DFT results

With r²SCAN+D3(BJ)-ATM, we obtain for a neutral titanium vacancy (V(Ti)) in TiIrSi (Pnma, orthorhombic) (24 atoms per supercell, pure elements as reference) a defect formation energy of 3.4 eV.
Calculations on neutral antisite tin on the gallium sublattice (Sn(Ga)) (site 1 of 2) in ZnGa2SnN4 (I-4, tetragonal) (40 atoms per supercell, pure elements as reference) with r2SCAN meta-GGA yield a defect formation energy of 2.5 eV.
Calculations on a neutral chlorine vacancy (V(Cl)) in Mn2SCl2 (C2/m, monoclinic) (30 atoms per supercell, pure elements as reference) with DFT-LDA (remark: doubtful: it includes the strain energy of another functional's geometry) yield a defect formation energy of 3.8 eV.
Calculations on a neutral Kr interstitial in Au3Ag12In (P4/mmm) (32-atom cell, from the pure elements) with r2SCAN meta-GGA yield a defect formation energy of 7.2 eV.